When Be3CdSe4 (P-43m) is calculated with PBEsol+D3(BJ) (remark: doubtful: it includes the strain energy of another functional's geometry), the E_mix (ref. BeSe and CdSe, both F4̄3m) is 57.99 meV atom⁻¹.